DFT (PBEsol) predicts that gray tin (Sn) has a N(E) within ~0.2 eV of EF of 0.095 states/eV per atom. DFT (PBEsol) gives PtCoGeSi (space group Pm) (-1.5% biaxial strain in the (100) plane) a N(E) within ~0.2 eV of EF of 0.278 states/eV per atom, a strain energy per atom of 5.142 meV per atom and a direction-averaged in-plane stress σip (positive for tension) of -3.832 GPa. DFT (PBEsol) predicts that tetragonal S5 Ta1 V1 (space group I4mm) (lattice fixed to that of TaNbS₅) has a N(E) within ~0.2 eV of EF of 0.602 states/eV per atom, a spin polarization ratio near the Fermi energy of 27.14 % and a largest on-site spin moment of 0.604 μ_B. DFT (LDA) predicts that zinc-blende GaBi has a N(E) within ~0.2 eV of EF of 0.115 states/eV per atom.